GGA-PBEsol predicts that Cl impurity at the Σ5 (210)[001] symmetric tilt grain boundary in face-centered cubic Cu (Γ = 1/0.86 atoms/nm²) (remark: the same calculation in r2SCAN missed its lab check) has a segregation energy at the most stable site, relative to a substitutional site in bulk Cu (negative = favorable segregation) of -1.08 eV.

r²SCAN gives Cl at the coincidence-site interface joining Cu(001) to TiN(001) (solute coverage 1 atom per 0.83 nm², 13:9 coincidence cell, 33.7° rotation, TiN strained 1.5% and 1.5%) (remark: not checked against measurements; an idealized interface, with no sites tried inside the TiN) a segregation energy at the most stable site, relative to a substitutional site in bulk Cu (negative = favorable segregation) of -1.84 eV.

GGA-PBEsol predicts that interfacial Cl in the Cu(111)/Ta-TaN(0001) coincidence interface (Ta-terminated TaN, WC structure type) (solute coverage 1 atom per 0.66 nm², 4:3 coincidence cell, 30° rotation, TaN strained -0.6% and -0.6%) (remark: not checked against measurements; an idealized interface, with no sites tried inside the TaN) has a segregation energy at the most stable site, relative to a substitutional site in bulk Cu (negative = favorable segregation) of -0.51 eV.

RPBE gives Ti at the coincidence interface of Cu(111) with N-terminated wurtzite AlN(000-1) (one solute atom per 0.72 nm², matched at 13:9 surface cells, rotated by 13.9°, AlN strained by -2.2% and -2.2%) (remark: not checked against measurements; an idealized interface, with no sites tried inside the AlN) a segregation energy at the most stable site, relative to a substitutional site in bulk Cu (negative = favorable segregation) of -1.79 eV.

GGA-PBEsol gives Ag at the Cu(111)/Ru(0001) coincidence interface (interfacial solute density of one atom per 0.72 nm², 13:12 surface cells in coincidence at 16.1°, ruthenium layer strained by -2.7% and -2.7%) (remark: not checked against measurements; an idealized interface, with no sites tried inside the Ru) a segregation energy at the most stable site, relative to a substitutional site in bulk Cu (negative = favorable segregation) of -0.03 eV.

r²SCAN predicts that Zr at the Cu(111)/Ta₂N(0001) coincidence interface (trigonal Ta₂N, Ta-terminated) (solute at the most open of the Cu sites, 0.72 nm² of interface per solute, matching 13:9 surface unit cells, rotated 13.9°, Ta₂N at -1.2% and -1.2% strain) (remark: not checked against measurements; an idealized interface, with no sites tried inside the Ta2N) has an energy change on moving the solute from a substitutional site in bulk Cu to the segregation site of -0.24 eV.

r²SCAN gives Mo at the coincidence interface of Cu(111) with β-Si3N4(0001) (one solute atom per 0.50 nm², matched at 9:1 surface cells, rotated by 0°, Si3N4 strained by -0.3% and -0.3%) (remark: not checked against measurements; an idealized interface, with no sites tried inside the Si3N4) a segregation energy at the most stable site, relative to a substitutional site in bulk Cu (negative = favorable segregation) of -0.63 eV.

r²SCAN gives Ti at the Cu(111)/3C-SiC(111) coincidence interface with Si-terminated SiC (solute occupying the most compressed Cu site, one per 0.72 nm², surface cells matched 13:9, rotated by 13.9°, SiC strained -1.4% and -1.4%) (remark: not checked against measurements; an idealized interface, with no sites tried inside the SiC) an energy change on moving the solute from a substitutional site in bulk Cu to the segregation site of -0.07 eV.